{"formula": "AlN", "case": "substitutional Ca on the Al site adjacent to substitutional Mg on the Al site (Ca_Al–Mg_Al), charge +1, spin 3/2, about Cs symmetry, nucleus: N with 2 Al at 1.86 to 1.87 Å, 1 Mg at 2.11 Å and 1 Ca at 2.20 Å, with the most spin", "xc": "DD-PBE0 on HSE06 geometries", "remark": "a state with opposed spins is lower; the ground state is unsure", "¹⁴N isotropic hyperfine coupling constant [MHz]": 6.06, "axial part b of the ¹⁴N hyperfine interaction (A∥ = a_iso + 2b) [MHz]": 11.7, "¹⁴N quadrupole coupling constant e²qQ/h [MHz]": 5.81, "net spin within the atom's Voronoi cell [electrons]": 0.767}
{"formula": "BN", "sg": "F-43m, No. 216", "case": "substitutional C on the B site adjacent to substitutional O on the N site (C_B–O_N), charge -1, spin 1/2, about Cs symmetry, nucleus: N with 4 B at 1.54 to 1.59 Å, 2.42 Å from the atom with the most spin", "xc": "DFT-HSE06", "¹⁴N isotropic hyperfine coupling constant [MHz]": 5.84, "axial part b of the ¹⁴N hyperfine interaction (A∥ = a_iso + 2b) [MHz]": 0.86, "¹⁴N quadrupole coupling constant e²qQ/h [MHz]": -0.55, "η_EFG": 0.77, "net spin within the atom's Voronoi cell [electrons]": 0.016, "N_s↑ − N_s↓ in the atom's PAW sphere [electrons]": 0.002}
{"formula": "GaN", "case": "substitutional B on the Ga site adjacent to substitutional Zn on the Ga site (B_Ga–Zn_Ga), charge 0, spin 1/2, about C1 symmetry, nucleus: N with 4 Ga at 1.94 to 1.96 Å, 2.98 Å from the atom with the most spin", "xc": "DD-PBE0 on HSE06 geometries", "¹⁴N isotropic hyperfine coupling constant [MHz]": 4.58, "axial part b of the ¹⁴N hyperfine interaction (A∥ = a_iso + 2b) [MHz]": 2.68, "¹⁴N quadrupole coupling constant e²qQ/h [MHz]": -0.13, "net spin within the atom's Voronoi cell [electrons]": 0.048}